## LuGaO [P4/nmm, No. 129]
PET-MAD, harmonic, on a structure that the potential relaxed and DFT didn't results
frequency of the softest zone-centre optic mode with a machine-learning interatomic potential (negative when imaginary): 48 cm⁻¹
ω_max(Γ) (MLIP, no LO-TO splitting): 570 cm⁻¹
phonon ω_min over cell-doubling q (ML potential, < 0 if imaginary): 29 cm⁻¹
most negative phonon frequency (MLIP, 0 if no imaginary modes): 0 cm⁻¹
maximum phonon frequency (machine-learning potential): 625 cm⁻¹
average phonon frequency from a machine-learning interatomic potential: 222 cm⁻¹

## CoCu2GeAs3 [P-1, No. 2]
a learned potential, harmonic, on a structure that the potential relaxed and DFT didn't results
frequency of the softest zone-centre optic mode with a machine-learning interatomic potential (negative when imaginary): -11 cm⁻¹
ω_max(Γ) (MLIP, no LO-TO splitting): 337 cm⁻¹
phonon ω_min over cell-doubling q (ML potential, < 0 if imaginary): -33 cm⁻¹
most negative phonon frequency (MLIP, 0 if no imaginary modes): -33 cm⁻¹
maximum phonon frequency (machine-learning potential): 338 cm⁻¹

## TiIn2C [P4/nmm, No. 129]
PET-MAD, harmonic, on a structure that the potential relaxed and DFT didn't results
frequency of the softest zone-centre optic mode with a machine-learning interatomic potential (negative when imaginary): 2 cm⁻¹
ω_max(Γ) (MLIP, no LO-TO splitting): 648 cm⁻¹
phonon ω_min over cell-doubling q (ML potential, < 0 if imaginary): 1 cm⁻¹
maximum phonon frequency (machine-learning potential): 699 cm⁻¹

## BaPdAl2O5 [Cmcm]
PET-MAD, harmonic, on a structure that the potential relaxed and DFT didn't results
frequency of the softest zone-centre optic mode with a machine-learning interatomic potential (negative when imaginary): 71 cm⁻¹
ω_max(Γ) (MLIP, no LO-TO splitting): 938 cm⁻¹
phonon ω_min over cell-doubling q (ML potential, < 0 if imaginary): 12 cm⁻¹
most negative phonon frequency (MLIP, 0 if no imaginary modes): 0 cm⁻¹
maximum phonon frequency (machine-learning potential): 938 cm⁻¹
average phonon frequency from a machine-learning interatomic potential: 394 cm⁻¹

## Ba2NiAlN3 [P21/c, No. 14]
PET-OMat, harmonic, on a structure that the potential relaxed and DFT didn't results
frequency of the softest zone-centre optic mode with a machine-learning interatomic potential (negative when imaginary): 32 cm⁻¹
ω_max(Γ) (MLIP, no LO-TO splitting): 850 cm⁻¹
phonon ω_min over cell-doubling q (ML potential, < 0 if imaginary): 18 cm⁻¹
most negative phonon frequency (MLIP, 0 if no imaginary modes): 0 cm⁻¹
maximum phonon frequency (machine-learning potential): 860 cm⁻¹
average phonon frequency from a machine-learning interatomic potential: 297 cm⁻¹

## Mg4BAsSe4 [Cmc21]
PET-MAD, harmonic, on a structure that the potential relaxed and DFT didn't results
frequency of the softest zone-centre optic mode with a machine-learning interatomic potential (negative when imaginary): 14 cm⁻¹
ω_max(Γ) (MLIP, no LO-TO splitting): 689 cm⁻¹
phonon ω_min over cell-doubling q (ML potential, < 0 if imaginary): 7 cm⁻¹
most negative phonon frequency (MLIP, 0 if no imaginary modes): 0 cm⁻¹
maximum phonon frequency (machine-learning potential): 689 cm⁻¹
average phonon frequency from a machine-learning interatomic potential: 215 cm⁻¹

## SrLaCuN2 [Cmcm, No. 63]
PET-MAD, harmonic, on a structure that the potential relaxed and DFT didn't results
frequency of the softest zone-centre optic mode with a machine-learning interatomic potential (negative when imaginary): 87 cm⁻¹
ω_max(Γ) (MLIP, no LO-TO splitting): 616 cm⁻¹
phonon ω_min over cell-doubling q (ML potential, < 0 if imaginary): 38 cm⁻¹
most negative phonon frequency (MLIP, 0 if no imaginary modes): 0 cm⁻¹
maximum phonon frequency (machine-learning potential): 638 cm⁻¹
average phonon frequency from a machine-learning interatomic potential: 238 cm⁻¹

## PdGa2O5 [C2/m, No. 12]
PET-MAD, harmonic, on a structure that the potential relaxed and DFT didn't results
frequency of the softest zone-centre optic mode with a machine-learning interatomic potential (negative when imaginary): 96 cm⁻¹
ω_max(Γ) (MLIP, no LO-TO splitting): 752 cm⁻¹
phonon ω_min over cell-doubling q (ML potential, < 0 if imaginary): 34 cm⁻¹
most negative phonon frequency (MLIP, 0 if no imaginary modes): 0 cm⁻¹
maximum phonon frequency (machine-learning potential): 759 cm⁻¹
average phonon frequency from a machine-learning interatomic potential: 389 cm⁻¹

## HfSi2N4 [C2/c, No. 15]
PET-MAD, harmonic, on a structure that the potential relaxed and DFT didn't results
frequency of the softest zone-centre optic mode with a machine-learning interatomic potential (negative when imaginary): 30 cm⁻¹
ω_max(Γ) (MLIP, no LO-TO splitting): 972 cm⁻¹
phonon ω_min over cell-doubling q (ML potential, < 0 if imaginary): 10 cm⁻¹
most negative phonon frequency (MLIP, 0 if no imaginary modes): 0 cm⁻¹
maximum phonon frequency (machine-learning potential): 1020 cm⁻¹
average phonon frequency from a machine-learning interatomic potential: 522 cm⁻¹

## Sc2GaN3 [Imm2, No. 44]
PET-MAD, harmonic, on a structure that the potential relaxed and DFT didn't results
frequency of the softest zone-centre optic mode with a machine-learning interatomic potential (negative when imaginary): 65 cm⁻¹
ω_max(Γ) (MLIP, no LO-TO splitting): 754 cm⁻¹
phonon ω_min over cell-doubling q (ML potential, < 0 if imaginary): 39 cm⁻¹
most negative phonon frequency (MLIP, 0 if no imaginary modes): 0 cm⁻¹
maximum phonon frequency (machine-learning potential): 756 cm⁻¹
average phonon frequency from a machine-learning interatomic potential: 386 cm⁻¹

## Sr2LaGaS5 [P21/c, No. 14]
PET-MAD, harmonic, on a structure that the potential relaxed and DFT didn't results
frequency of the softest zone-centre optic mode with a machine-learning interatomic potential (negative when imaginary): 36 cm⁻¹
ω_max(Γ) (MLIP, no LO-TO splitting): 422 cm⁻¹
phonon ω_min over cell-doubling q (ML potential, < 0 if imaginary): 22 cm⁻¹
most negative phonon frequency (MLIP, 0 if no imaginary modes): 0 cm⁻¹
maximum phonon frequency (machine-learning potential): 424 cm⁻¹
average phonon frequency from a machine-learning interatomic potential: 169 cm⁻¹

## ScZn2Ge3 [P3m1, No. 156]
PET-MAD, harmonic, on a structure that the potential relaxed and DFT didn't results
frequency of the softest zone-centre optic mode with a machine-learning interatomic potential (negative when imaginary): 6 cm⁻¹
ω_max(Γ) (MLIP, no LO-TO splitting): 281 cm⁻¹
phonon ω_min over cell-doubling q (ML potential, < 0 if imaginary): -69 cm⁻¹
most negative phonon frequency (MLIP, 0 if no imaginary modes): -69 cm⁻¹
maximum phonon frequency (machine-learning potential): 289 cm⁻¹